{"formula": "trigonal rubidium iron molybdate", "sg": "P-3m1", "xc": "r²SCAN+U", "remark": "the magnetic order is undecided", "net magnetization [μ_B/atom]": 0.00}
{"formula": "orthorhombic LiSr2AlGe2", "sg": "Ibam", "xc": "r²SCAN+rVV10", "net magnetization [μ_B/atom]": 0.00}
{"formula": "Ti3Co2Zn3", "sg": "R-3m", "xc": "DFT (r2SCAN)", "remark": "the magnetic order is undecided", "net magnetization [μ_B/atom]": 0.00}
{"formula": "orthorhombic lithium orthotitanate", "sg": "Cmcm", "xc": "DFT (r2SCAN)", "net magnetization [μ_B/atom]": 0.00}
{"formula": "LiMnPO4", "sg": "Pnma", "xc": "r²SCAN+U", "net magnetization [μ_B/atom]": 0.00}
{"formula": "PbY2Te4", "sg": "Pnma", "xc": "hybrid DFT (HSE06)", "net magnetization [μ_B/atom]": 0.00}
{"formula": "tetragonal Nb5S2", "sg": "I4/mmm", "xc": "rev-vdW-DF2", "net magnetization [μ_B/atom]": 0.00}
{"formula": "cubic SrPtAs", "sg": "P2_13", "xc": "r²SCAN+rVV10", "net magnetization [μ_B/atom]": 0.00}
{"formula": "tetragonal BaAgTeF", "sg": "P4/nmm", "xc": "r²SCAN+rVV10", "net magnetization [μ_B/atom]": 0.00}
{"formula": "rhombohedral discandium carbide", "sg": "R-3m", "xc": "DFT (r2SCAN)", "remark": "the magnetic order is undecided", "net magnetization [μ_B/atom]": 0.06}
{"formula": "tetragonal La5SnTe4", "sg": "I4/m", "xc": "r²SCAN+rVV10", "net magnetization [μ_B/atom]": 0.00}
{"formula": "tetragonal Au3Si", "sg": "I4/mmm", "xc": "DFT (r2SCAN)", "net magnetization [μ_B/atom]": 0.00}
{"formula": "tetragonal TiNi6Si", "sg": "P4/mmm", "xc": "DFT (r2SCAN)", "net magnetization [μ_B/atom]": 0.00}
{"formula": "tetragonal Cu8In", "sg": "I4/mmm", "xc": "DFT (r2SCAN)", "net magnetization [μ_B/atom]": 0.00}
{"formula": "orthorhombic YBeBi", "sg": "Cmcm", "xc": "r²SCAN+rVV10", "net magnetization [μ_B/atom]": 0.00}
{"formula": "TiNbSbO6", "sg": "P-1", "xc": "DFT (r2SCAN)", "net magnetization [μ_B/atom]": 0.00}
{"formula": "tetragonal AgBe2AlTe4", "sg": "I-42m", "xc": "HSE06+D3", "net magnetization [μ_B/atom]": 0.00}
{"formula": "orthorhombic thulium orthoferrite", "xc": "r²SCAN+U+rVV10", "remark": "4f moments left out", "net magnetization [μ_B/atom]": 0.00}
{"formula": "tetragonal In2GeS", "sg": "I-42d", "xc": "DFT (r2SCAN)", "net magnetization [μ_B/atom]": 0.00}
{"formula": "orthorhombic NaMg2F5", "sg": "Cmcm", "xc": "DFT (r2SCAN)", "net magnetization [μ_B/atom]": 0.00}
{"formula": "Li7W5O16", "sg": "Cm", "xc": "r²SCAN+U+rVV10", "remark": "the magnetic order is undecided", "net magnetization [μ_B/atom]": 0.04}
{"formula": "monoclinic KPbBP2O8", "sg": "Cc", "xc": "DFT (r2SCAN)", "net magnetization [μ_B/atom]": 0.00}
{"formula": "rock-salt indium(III) arsenide", "xc": "DFT (r2SCAN)", "net magnetization [μ_B/atom]": 0.00}
{"formula": "hexagonal Hf9W4Se", "sg": "P6_3/mmc", "xc": "DFT (r2SCAN)", "net magnetization [μ_B/atom]": 0.00}
{"formula": "cubic CaHf3N4", "sg": "Pm-3m", "xc": "DFT (r2SCAN)", "net magnetization [μ_B/atom]": 0.00}
{"formula": "Magnéli phase tetratitanium heptoxide", "xc": "DFT (r2SCAN)", "net magnetization [μ_B/atom]": 0.00}
{"formula": "alpha-NbPd3", "xc": "DFT (r2SCAN)", "net magnetization [μ_B/atom]": 0.00}
{"formula": "tetragonal BaPb2Bi2", "sg": "I4/mmm", "xc": "r²SCAN+rVV10", "net magnetization [μ_B/atom]": 0.00}
{"formula": "orthorhombic HfIrZn", "sg": "Pnma", "xc": "DFT (r2SCAN)", "net magnetization [μ_B/atom]": 0.00}
{"formula": "tetragonal Sc3SnO", "sg": "P4/mbm", "xc": "DFT (r2SCAN)", "net magnetization [μ_B/atom]": 0.00}
{"formula": "SnAsN3", "sg": "P21", "xc": "hybrid DFT (HSE06)", "net magnetization [μ_B/atom]": 0.00}
{"formula": "Y2O2(O2)", "sg": "P-3m1", "xc": "r²SCANh", "net magnetization [μ_B/atom]": 0.00}